Relaxed structures from a DFT study of the As vacancy at the perfect screw dislocation in GaAs (F-43m)

They can include metastable forms and reference structures, such as a clean host or a free molecule. Learned potentials proposed many of the starting structures, and made any amorphous part.

The defect in the dipole's cell (As287Ga288, charge -1), relaxed in r2SCAN:
575
Lattice="21.2493 -19.6576 2.0034 20.655 19.6576 -2.0062 0 0 16.0337" pbc="T T T"
Ga 30.111 10.235 -0.968
As 13.843 9.349 -0.759
As 27.786 9.452 -0.758
Ga 13.84 6.894 -0.685
As 25.485 6.171 -0.572
Ga 16.158 10.183 -0.601
Ga 23.131 10.258 -0.57
As 16.151 12.638 -0.563
Ga 25.43 13.557 -0.591
As 18.518 6.125 -0.511
Ga 20.831 6.964 -0.494
As 20.815 9.42 -0.532
As 23.115 12.717 -0.504
Ga 18.46 13.48 -0.47
Ga 18.551 3.672 -0.369
As 18.429 15.933 -0.317
Ga 20.727 16.786 -0.287
Ga 40.677 0.399 0.036
As 20.63 19.235 -0.022
Ga 33.254 0.292 0.111
Ga 5.774 0.483 0.117
As 25.736 -3.638 0.369
Ga 14.125 -2.951 0.379
As 5.68 2.923 0.387
Ga 28.051 -2.768 0.478
Ga 30.602 0.448 0.466
Ga 35.945 3.61 0.468
Ga 7.998 3.696 0.619
As 11.855 -3.877 0.694
As 33.638 2.771 0.676
As 8.007 6.162 0.729
As 30.406 -6.94 0.826
Ga 11.812 -6.293 0.776
Ga 31.297 6.958 0.911
As 10.335 9.403 0.972
As 31.294 9.418 0.988
As 9.461 -6.965 1.123
Ga 10.329 6.941 1.054
Ga 32.711 -6.12 1.17
Ga 29.005 3.772 1.244
As 28.965 6.212 1.197
Ga 12.664 10.188 1.192
As 32.686 -3.597 1.256
As 12.729 2.786 1.324
Ga 26.624 10.276 1.286
As 15.021 6.093 1.364
Ga 24.318 6.991 1.437
As 17.327 9.38 1.42
As 24.303 9.45 1.417
As 26.617 12.74 1.364
Ga 14.98 13.468 1.424
Ga 7.035 -2.766 1.532
Ga 15.035 3.635 1.512
As 22.002 6.155 1.516
Ga 17.338 6.924 1.468
Ga 19.641 10.218 1.473
As 19.624 12.673 1.528
Ga 21.934 13.515 1.525
As 4.734 -3.639 1.59
Ga 35.035 -2.858 1.584
As 26.704 2.893 1.554
Ga 22.032 3.698 1.649
As 10.71 -0.563 1.66
As 19.724 2.853 1.669
As 21.892 15.969 1.688
Ga 26.774 0.42 1.822
As 24.456 -0.386 1.941
As 34.833 -0.424 1.936
Ga 12.947 0.371 1.914
As 17.518 -0.448 2.014
Ga 2.257 0.436 2.012
Ga 19.816 0.405 1.954
Ga 37.172 0.387 2.034
As 6.946 -0.331 2.1
As 19.984 -16.808 2.306
Ga 22.289 -15.957 2.315
As 22.218 -3.682 2.273
Ga 17.578 -2.899 2.266
Ga 24.524 -2.826 2.303
As 22.274 -13.501 2.448
As 19.931 -6.982 2.437
Ga 22.243 -6.135 2.435
As 15.275 -3.746 2.399
As 37.157 2.827 2.415
Ga 4.522 3.729 2.409
Ga 17.615 -12.742 2.504
Ga 24.587 -12.663 2.516
As 17.621 -10.281 2.547
As 24.591 -10.203 2.542
Ga 19.934 -9.44 2.492
Ga 15.283 -6.2 2.538
As 15.301 -13.577 2.61
As 26.915 -6.903 2.595
As 29.275 -3.629 2.599
Ga 10.61 -2.909 2.614
Ga 26.905 -9.358 2.672
As 9.172 3.012 2.721
Ga 12.968 -9.471 2.766
As 12.972 -7.02 2.776
Ga 29.245 -6.094 2.778
Ga 32.483 3.679 2.759
As 32.474 6.137 2.864
Ga 30.076 0.629 2.992
Ga 30.116 10.252 3.042
Ga 9.067 0.607 3.07
As 11.523 6.108 3.128
As 33.916 -7.012 3.178
Ga 8.289 -6.096 3.191
Ga 11.524 3.641 3.223
As 13.832 9.383 3.249
Ga 31.553 -2.869 3.35
As 30.138 3.04 3.263
Ga 13.843 6.921 3.323
Ga 27.799 6.996 3.251
As 27.791 9.457 3.259
As 8.312 -3.624 3.366
As 25.483 6.177 3.432
Ga 16.153 10.196 3.405
Ga 23.127 10.251 3.438
As 16.141 12.651 3.443
Ga 25.426 13.548 3.41
Ga 25.515 3.718 3.541
As 18.51 6.115 3.497
Ga 20.826 6.956 3.511
As 20.812 9.413 3.475
As 23.111 12.709 3.502
Ga 18.453 13.488 3.539
As 36.209 -3.737 3.566
As 16.225 2.814 3.576
Ga 18.539 3.658 3.638
Ga 38.511 -2.895 3.706
Ga 3.536 -2.833 3.655
As 23.204 2.887 3.668
As 18.418 15.942 3.695
Ga 20.718 16.792 3.728
As 27.941 -0.331 3.891
Ga 23.291 0.437 3.92
As 3.369 -0.394 3.999
As 20.998 -0.418 3.969
As 38.428 -0.446 3.971
Ga 16.275 0.375 3.957
Ga 40.723 0.401 4.019
As 20.617 19.24 4.013
As 13.944 -0.478 4.064
Ga 5.639 0.439 4.081
Ga 33.916 0.366 4.109
Ga 21.048 -2.866 4.245
As 23.467 -16.772 4.294
Ga 18.811 -15.997 4.347
As 18.747 -3.72 4.283
Ga 18.768 -6.174 4.434
As 25.703 -3.634 4.374
Ga 14.081 -2.922 4.385
Ga 28.009 -2.765 4.439
As 31.681 -0.557 4.381
As 5.7 2.907 4.397
As 18.796 -13.539 4.485
As 25.755 -13.475 4.527
Ga 21.106 -12.697 4.463
As 21.105 -10.239 4.498
Ga 23.419 -9.397 4.53
As 16.458 -7.013 4.528
As 23.415 -6.939 4.466
Ga 35.971 3.636 4.483
Ga 16.46 -9.468 4.568
Ga 25.73 -6.092 4.553
Ga 14.144 -12.749 4.659
Ga 28.07 -12.655 4.694
As 14.148 -10.297 4.722
As 28.075 -10.203 4.698
As 11.746 -3.656 4.68
As 33.67 2.793 4.663
Ga 7.99 3.831 4.678
As 30.414 -6.972 4.839
Ga 11.76 -6.141 4.776
As 7.984 6.253 4.752
Ga 30.402 -9.425 4.926
Ga 31.284 6.957 4.925
As 10.339 9.407 4.982
As 31.289 9.417 4.996
As 9.452 -6.94 5.14
Ga 10.332 6.952 5.062
Ga 32.763 -6.287 5.184
As 32.809 -3.873 5.244
As 28.96 6.187 5.236
Ga 12.666 10.18 5.236
Ga 28.954 3.727 5.338
Ga 26.612 10.283 5.292
As 12.723 2.737 5.364
As 15.015 6.078 5.37
Ga 24.312 6.986 5.446
As 17.323 9.379 5.426
As 24.299 9.445 5.425
As 26.602 12.738 5.375
Ga 7.052 -2.808 5.508
Ga 15.034 3.612 5.529
As 21.997 6.153 5.523
Ga 17.334 6.919 5.478
Ga 19.64 10.218 5.48
As 19.624 12.676 5.534
Ga 14.98 13.449 5.452
Ga 21.937 13.519 5.533
As 4.738 -3.655 5.592
Ga 35.074 -2.944 5.6
As 26.647 2.922 5.574
Ga 9.03 0.555 5.679
As 19.722 2.852 5.673
Ga 22.03 3.698 5.654
As 21.897 15.976 5.695
Ga 26.732 0.477 5.842
Ga 19.804 0.402 5.923
As 17.515 -0.456 5.958
As 35.129 -0.504 5.997
As 6.818 -0.387 6.035
As 24.431 -0.379 5.965
Ga 12.857 0.332 6.13
Ga 2.258 0.435 6.062
Ga 37.367 0.375 6.056
As 19.997 -16.808 6.312
Ga 22.298 -15.962 6.32
As 22.21 -3.681 6.287
Ga 17.568 -2.904 6.259
Ga 24.512 -2.821 6.318
Ga 22.24 -6.136 6.447
As 15.268 -3.754 6.38
As 37.186 2.813 6.412
Ga 4.519 3.726 6.393
As 22.281 -13.506 6.455
Ga 17.625 -12.732 6.514
Ga 24.591 -12.665 6.526
As 24.586 -10.211 6.55
Ga 19.935 -9.436 6.504
As 19.929 -6.979 6.451
Ga 15.281 -6.208 6.533
As 15.313 -13.561 6.627
As 17.623 -10.273 6.561
As 26.899 -6.932 6.594
As 29.226 -3.66 6.564
Ga 12.962 -9.473 6.742
Ga 26.904 -9.388 6.673
As 12.962 -7.018 6.724
As 9.165 2.87 6.654
Ga 29.218 -6.113 6.765
Ga 10.61 -3.01 6.828
Ga 32.435 3.635 6.791
As 31.646 -0.599 6.941
As 32.459 6.106 6.863
Ga 31.567 -3.026 7.139
As 10.698 -0.584 7.083
As 11.507 6.102 7.133
Ga 30.11 10.243 7.054
As 33.917 -7.032 7.247
Ga 8.269 -6.104 7.213
Ga 11.479 3.64 7.2
As 30.117 2.879 7.298
Ga 13.841 6.891 7.333
Ga 27.778 7.028 7.252
As 13.842 9.345 7.262
As 27.779 9.474 7.265
As 8.27 -3.646 7.406
As 25.473 6.183 7.447
Ga 16.156 10.184 7.419
Ga 23.132 10.255 7.448
Ga 25.431 13.553 7.427
As 18.52 6.123 7.506
Ga 20.835 6.96 7.524
As 20.816 9.417 7.485
As 16.146 12.639 7.463
As 23.114 12.714 7.513
As 36.212 -3.761 7.612
As 16.252 2.819 7.594
Ga 18.555 3.669 7.65
Ga 25.493 3.727 7.587
Ga 18.455 13.481 7.552
Ga 38.505 -2.905 7.732
Ga 3.547 -2.827 7.661
As 23.185 2.888 7.683
As 18.417 15.934 7.713
Ga 20.716 16.786 7.739
As 27.766 -0.397 7.923
Ga 33.786 0.311 7.926
Ga 23.228 0.437 7.925
As 3.458 -0.383 8.025
As 20.935 -0.418 7.978
Ga 16.446 0.383 7.964
As 20.61 19.232 8.032
As 14.198 -0.499 8.054
As 38.432 -0.462 8.058
Ga 40.709 0.397 8.068
Ga 5.766 0.481 8.14
As 23.463 -16.77 8.31
As 18.725 -3.718 8.291
Ga 21.028 -2.867 8.253
Ga 29.964 0.572 8.271
Ga 18.826 -15.991 8.354
Ga 18.753 -6.173 8.444
As 25.687 -3.661 8.376
Ga 14.128 -2.949 8.396
As 5.677 2.922 8.407
As 18.803 -13.537 8.492
As 25.757 -13.476 8.539
Ga 21.111 -12.698 8.468
As 21.104 -10.243 8.506
Ga 23.416 -9.404 8.539
As 16.442 -7.011 8.538
As 23.407 -6.951 8.475
Ga 27.997 -2.816 8.451
Ga 35.963 3.602 8.471
Ga 16.446 -9.469 8.579
Ga 25.72 -6.112 8.556
As 33.659 2.733 8.643
Ga 7.995 3.694 8.637
Ga 14.126 -12.744 8.668
Ga 28.065 -12.636 8.739
As 14.125 -10.279 8.729
As 28.072 -10.189 8.723
As 11.857 -3.875 8.711
As 8.004 6.16 8.747
As 30.4 -6.961 8.836
Ga 11.814 -6.29 8.794
Ga 30.405 -9.418 8.934
Ga 31.293 6.953 8.932
As 10.333 9.399 8.99
As 31.294 9.415 9.006
As 9.461 -6.959 9.142
Ga 10.326 6.939 9.073
Ga 32.71 -6.166 9.19
As 28.948 6.248 9.228
Ga 12.664 10.176 9.22
As 32.705 -3.705 9.252
As 12.73 2.787 9.343
Ga 28.97 3.822 9.295
Ga 26.623 10.277 9.316
As 15.022 6.093 9.384
As 17.327 9.379 9.439
As 24.303 9.45 9.439
As 26.618 12.741 9.386
Ga 7.034 -2.767 9.55
Ga 15.037 3.635 9.531
As 22.003 6.153 9.54
Ga 17.339 6.923 9.487
Ga 24.318 6.991 9.466
Ga 19.641 10.217 9.491
As 19.623 12.672 9.546
Ga 14.97 13.468 9.453
Ga 21.933 13.513 9.543
As 4.734 -3.642 9.609
Ga 35.017 -2.917 9.601
As 26.674 2.906 9.574
As 10.713 -0.562 9.678
As 19.727 2.852 9.695
Ga 22.035 3.695 9.681
As 21.889 15.966 9.708
Ga 12.952 0.372 9.932
Ga 26.607 0.438 9.884
As 34.851 -0.491 9.991
As 17.522 -0.448 10.039
As 24.341 -0.397 9.979
Ga 2.242 0.433 10.048
Ga 19.822 0.405 9.989
As 6.946 -0.332 10.119
Ga 37.167 0.359 10.064
As 19.993 -16.809 10.328
Ga 22.294 -15.957 10.335
As 22.196 -3.692 10.291
Ga 17.58 -2.9 10.288
Ga 24.496 -2.835 10.318
As 15.276 -3.747 10.419
As 37.144 2.806 10.429
Ga 4.518 3.727 10.43
As 22.275 -13.502 10.467
Ga 17.616 -12.746 10.519
Ga 24.586 -12.666 10.534
Ga 19.93 -9.445 10.51
As 19.922 -6.988 10.455
Ga 22.232 -6.144 10.454
As 15.303 -13.585 10.621
As 17.617 -10.285 10.565
As 24.587 -10.209 10.559
As 26.903 -6.915 10.604
Ga 15.283 -6.201 10.557
As 29.253 -3.643 10.553
Ga 10.612 -2.908 10.631
Ga 26.899 -9.366 10.686
As 9.172 3.013 10.739
Ga 12.967 -9.473 10.785
As 12.972 -7.022 10.794
Ga 29.227 -6.096 10.769
Ga 30.132 0.545 10.789
Ga 32.475 3.63 10.786
As 32.478 6.101 10.864
Ga 9.068 0.608 11.085
As 11.523 6.109 11.146
Ga 30.116 10.25 11.062
As 33.915 -7.032 11.201
Ga 8.29 -6.095 11.211
Ga 31.538 -2.798 11.211
As 30.142 2.958 11.228
Ga 11.524 3.642 11.242
Ga 13.843 6.92 11.346
Ga 27.805 6.989 11.299
As 13.832 9.381 11.275
As 27.793 9.453 11.29
As 8.314 -3.623 11.383
Ga 16.153 10.195 11.425
Ga 25.427 13.548 11.43
As 18.511 6.113 11.515
As 25.486 6.176 11.464
Ga 20.826 6.955 11.532
As 20.812 9.412 11.493
Ga 23.127 10.25 11.458
As 16.14 12.65 11.465
As 23.113 12.707 11.519
As 36.182 -3.737 11.611
As 16.226 2.813 11.596
Ga 25.529 3.715 11.583
Ga 18.451 13.489 11.558
Ga 38.48 -2.895 11.735
Ga 3.534 -2.836 11.674
As 23.216 2.885 11.704
Ga 18.541 3.657 11.661
As 18.408 15.943 11.713
Ga 20.709 16.79 11.746
As 27.943 -0.3 11.829
As 3.37 -0.397 12.022
As 21.003 -0.417 12.019
Ga 16.277 0.374 11.98
Ga 23.299 0.436 11.998
As 20.604 19.238 12.032
As 13.946 -0.478 12.083
As 38.336 -0.454 12.055
Ga 33.68 0.258 12.128
Ga 5.639 0.439 12.101
Ga 40.653 0.392 12.07
As 23.462 -16.774 12.318
As 18.749 -3.721 12.306
Ga 21.052 -2.867 12.274
Ga 18.798 -16.006 12.362
As 25.695 -3.637 12.382
Ga 14.083 -2.923 12.404
Ga 27.982 -2.722 12.354
As 31.469 -0.672 12.354
As 5.701 2.908 12.416
As 18.79 -13.547 12.502
As 25.753 -13.476 12.546
Ga 21.101 -12.701 12.48
As 21.102 -10.242 12.516
Ga 23.416 -9.399 12.547
As 16.458 -7.018 12.547
As 23.413 -6.941 12.483
Ga 18.767 -6.176 12.455
Ga 35.932 3.603 12.496
Ga 16.457 -9.474 12.587
Ga 25.728 -6.093 12.56
Ga 14.141 -12.763 12.673
Ga 28.069 -12.655 12.712
As 14.147 -10.308 12.737
As 28.073 -10.202 12.713
As 11.747 -3.656 12.697
As 33.641 2.735 12.687
Ga 7.991 3.833 12.696
As 30.409 -6.963 12.842
Ga 11.761 -6.142 12.794
As 7.985 6.256 12.77
Ga 30.399 -9.417 12.938
Ga 31.293 6.938 12.932
As 10.337 9.416 12.997
As 31.292 9.403 13.007
Ga 10.332 6.958 13.078
As 9.453 -6.942 13.157
Ga 32.757 -6.273 13.194
As 32.791 -3.843 13.172
As 28.99 6.118 13.255
Ga 12.662 10.194 13.257
Ga 26.614 10.282 13.316
As 12.722 2.737 13.38
Ga 29.027 3.627 13.356
As 15.015 6.076 13.388
As 17.325 9.377 13.442
As 24.3 9.445 13.445
As 26.603 12.737 13.395
Ga 7.055 -2.808 13.523
Ga 15.033 3.61 13.547
As 21.999 6.154 13.544
Ga 17.333 6.918 13.494
Ga 24.314 6.985 13.471
Ga 19.641 10.218 13.496
As 19.628 12.675 13.548
Ga 14.979 13.46 13.468
Ga 21.94 13.519 13.547
As 4.741 -3.656 13.608
Ga 35.027 -2.902 13.641
As 26.695 2.895 13.602
Ga 9.033 0.556 13.692
As 19.726 2.852 13.696
Ga 22.035 3.699 13.68
As 21.903 15.975 13.705
Ga 26.903 0.45 13.908
As 17.517 -0.456 13.983
As 6.824 -0.387 14.049
As 24.542 -0.369 14.018
Ga 19.805 0.402 13.96
As 34.826 -0.5 14.135
Ga 12.854 0.331 14.146
Ga 37.135 0.341 14.132
Ga 2.249 0.436 14.078
As 19.974 -16.814 14.335
Ga 22.282 -15.968 14.34
As 22.232 -3.674 14.31
Ga 17.57 -2.904 14.281
Ga 24.541 -2.81 14.345
As 15.269 -3.755 14.399
As 37.136 2.797 14.441
Ga 4.518 3.728 14.409
As 22.275 -13.509 14.474
Ga 17.613 -12.744 14.531
Ga 24.588 -12.664 14.544
Ga 19.934 -9.438 14.522
As 19.935 -6.979 14.469
Ga 22.248 -6.131 14.467
As 15.302 -13.584 14.642
As 17.621 -10.281 14.579
As 24.588 -10.207 14.567
As 26.904 -6.92 14.609
Ga 15.281 -6.21 14.551
As 29.177 -3.634 14.562
Ga 26.909 -9.382 14.689
As 12.963 -7.022 14.74
As 9.167 2.87 14.669
Ga 12.963 -9.478 14.757
Ga 29.23 -6.112 14.779
Ga 10.609 -3.011 14.844
Ga 32.451 3.656 14.818
As 32.472 6.12 14.879
Ga 31.52 -3.245 15.1
As 10.696 -0.586 15.099
As 11.508 6.104 15.147
Ga 8.269 -6.105 15.23
Ga 11.479 3.641 15.216
As 33.91 -7.008 15.263
As 30.208 2.752 15.336
Ga 27.799 6.998 15.256
As 8.27 -3.647 15.422
As 36.196 -3.749 15.628
As 16.249 2.819 15.61
Ga 25.521 3.712 15.598
Ga 3.551 -2.825 15.673
As 23.205 2.885 15.699
Ga 38.493 -2.902 15.75
Ga 23.284 0.432 15.948
As 3.468 -0.382 16.03
As 20.973 -0.413 15.999
As 28.17 -0.356 15.976
Ga 16.436 0.383 15.98
As 14.192 -0.5 16.07
As 38.386 -0.458 16.056
As 23.459 -16.769 16.325
As 18.736 -3.713 16.308
Ga 21.042 -2.862 16.271
Ga 18.788 -16.009 16.374
As 18.79 -13.549 16.51
Ga 21.101 -12.703 16.485
As 21.106 -10.243 16.523
As 23.424 -6.94 16.492
Ga 18.759 -6.169 16.461
As 25.758 -13.472 16.556
Ga 16.449 -9.465 16.595
Ga 23.42 -9.398 16.557
As 16.447 -7.007 16.555
Ga 25.742 -6.094 16.577
Ga 14.134 -12.739 16.683
As 14.13 -10.275 16.745
As 28.077 -10.179 16.74
Ga 28.068 -12.63 16.755
Ga 30.412 -9.408 16.953
